TaMo3S4Te4 in Pm; OFR2; density of states within about 0.4 eV of the Fermi level: 0.310 states/eV per atom
Cd3STe2 in Imm2, Cl substituting for S, 1 in 5; DFT (r2SCAN); lattice constant a: 4.546 Å; lattice constant b: 13.54 Å; lattice constant c: 6.311 Å; mean distance from the doped site to its 4 nearest neighbours: 2.840 Å; change in volume per atom: 2.332 %
InVSe2 in P-6m2, (11-20) face, 8.2-Å-thick slab; DFT-PBEsol; work function: 4.5 eV
U2Ir2Sn in P4/mbm; HSEsol; density of states within about 0.2 eV of the Fermi level: 0.551 states/eV per atom; spin polarisation near the Fermi level: 28.76 %; largest spin moment on one atom: 1.886 μB
Nb4RhPt3 in P4/mmm; DFT-PBEsol; density of states within about 0.4 eV of the Fermi level: 0.702 states/eV per atom
ZrReS4, point defect Bi_Re in a sheet, 1-in-6 replacement; hybrid DFT (HSE06); electron affinity: 5.9 eV
Cd2Zn3S2Se3 in Imm2, (100) face, 4.0-Å-thick slab; HISS; electron affinity: 3.1 eV
Sc4InBiN2 in P-6m2, (11-20) face, 8.2-Å-thick slab; DFT (LDA) (remark: doubtful: it includes the strain energy of another functional's geometry); surface energy: 1.5 J/m²
A-type La2O3, point defect Ti_La, 1-in-18 replacement; hybrid DFT (HSE06); calculated widest gap near the Fermi level: 3.462 eV; net spin moment of the cell: 1 μB; largest spin moment on one atom: 0.826 μB [experiment: undoped La2O3 (P-3m1): band gap 6.0 eV (approximate)]
Ni7GaP2 in I4/mmm, (100) face, 5.4-Å-thick slab; optPBE-vdW (remark: doubtful: it includes the strain energy of another functional's geometry); surface energy: 1.7 J/m²
Ca3Mg4 in I4/mmm, (101) face, 3.7-Å-thick slab; MEAM (force field); surface energy: 0.6 J/m²
La4InTe3 in I4/mmm; r2SCAN+SOC; calculated band gap: 0.0 eV
Ba3CaSn2O9 in P-3m1, neutral point defect V_O (next to 1 Ca and 1 Sn), 30-atom host supercell; hybrid DFT (HSE06); density of states within about 0.4 eV of the Fermi level: 0.524 states/eV per atom
BaMgZn2 in R-3m; vdW-DF-C09 (remark: doubtful: it includes the strain energy of another functional's geometry); formation energy: -0.1 eV per atom
In3Al2PSb4 in R3m, (11-20) surface, 6.6 Å film; hybrid DFT (HSE06); calculated smallest direct gap: 0.935 eV
Hf3Ti2S4Se6 in Cm; PET-OMAD-S (machine-learned potential) (remark: doubtful: it includes the strain energy of another functional's geometry); formation energy: -1.3 eV per atom